Simulation summary

1. Cu2InAlTe4 (space group I-42m), (100) surface, 6.1 Å film: HISS EA 3.55 eV
2. intermetallic Mn2Pd4InSn (space group No. 166), Sn_Mn×, 32 atoms/cell: GGA-PBEsol mean radial displacement of the defect's first coordination shell (positive outward) 0.010 angstrom, max. displacement of host atoms 0.073 angstrom
3. GaSF (space group No. 58), 2D form, 1-layer: HISS theoretical smallest valence-to-conduction band gap at the same k-point 5.662 eV, harmonic mean of the directional hole effective masses 0.469 m0
4. intermetallic Y5Ir2Ga (space group No. 69), Sn_Ga, substitution level 1/4: GGA-PBEsol near-Fermi-level density of states (DOS, window half-width ≈ 0.4 eV) 0.929 states/eV per atom
5. MgBeC (space group F-43m): RPA@r2SCAN mixing enthalpy with respect to Fm-3m Mg2C and Fm-3m Be2C 231.5 meV atom⁻¹
6. LaIrAl3, (100) film, about 9 Å thick, with In for the outermost Al: r²SCAN vacuum work function 3.92 eV
7. CdHgSSe (space group No. 156), (11-20) facet, 4.2 Å slab: r²SCAN ionization energy 6.01 eV
8. niobium indium gallium boride (Nb4InGaB2) (space group No. 187), Zn_Ga, substitution level 1/4: HSE near-Fermi-level density of states (DOS, window half-width ≈ 0.4 eV) 0.235 states/eV per atom
9. intermetallic Co3AgCu2 (space group No. 6): r2SCAN+rVV10 magnetic moment 0.93 μB per atom
10. titanium tin niobium sulfide (TiSn3NbS10) (space group No. 156), v_S× (site 8 of 10), 45 atoms/cell: r²SCAN near-Fermi-level density of states (DOS, window half-width ≈ 0.4 eV) 0.293 states/eV per atom
11. Ir2AuZn3 (space group P4/mmm), (110) surface, 8.7 Å film: HISS vacuum work function 5.00 eV
12. HfZrN2O (space group No. 107), (100) facet, 8.0 Å slab: MACE-MPA-0 (machine-learned potential) surface energy per unit area 1.11 J/m2
13. vanadium boride (VB3) (space group No. 12), Al_B (4-fold site), substitution level 1/18: GAM near-Fermi-level density of states (DOS, window half-width ≈ 0.4 eV) 0.221 states/eV per atom
14. lanthanum aluminum silicide (La2AlSi) (space group No. 11), (110) facet, 10.0 Å slab: HISS vacuum work function 2.73 eV
15. LiBaGaP2 (space group C2/m), (100) surface, 16.2 Å film: DFT-LDA (remark: doubtful: it includes the strain energy of another functional's geometry) surface energy per unit area 1.00 J/m2
16. lithium lanthanum iron oxide (LiLa2FeO6) (space group No. 148), Ti_Fe, substitution level 1/4: GGA-PBEsol (remark: not the ground state) energy of substitution -3.86 eV
17. indium gallium aluminum antimonide (InGa3Al4Sb8) (space group No. 5): GGA-PBEsol cell volume per atom 29.7 Å^3/atom
18. lanthanum chromium sulfide (LaCrS3) (space group No. 62), P_S (next to 2 Cr), substitution level 1/24: HSE (remark: doubtful: it includes the strain energy of another functional's geometry) energy of substitution 2.14 eV
19. CuZn2P2O8 (space group No. 2), (001) facet, 12.3 Å slab: vdW-DF-C09 EA 6.52 eV
20. intermetallic Zr2Rh25 (space group No. 139), intermediate pair: TM near-Fermi-level density of states (DOS, window half-width ≈ 0.4 eV) 1.295 states/eV per atom
21. intermetallic Pd8AuSn2 (space group No. 71): GGA-PBEsol E_form -0.36 eV/atom
22. In3GaTe3Se (space group No. 6): MACE-MPA-0+D3(BJ) (machine-learned potential) cell volume per atom 32.5 Å^3/atom
23. Sr2CuO2ClI (space group No. 107), v_O×, 35 atoms/cell: r²SCAN near-Fermi-level density of states (DOS, window half-width ≈ 0.4 eV) 0.104 states/eV per atom
24. Ga4Se3S (space group No. 31), v_Se× (site 2 of 3), 32 atoms/cell: DD-PBE0 theoretical max. energy gap near E_F 1.126 eV, theoretical HOMO-LUMO gap 1.126 eV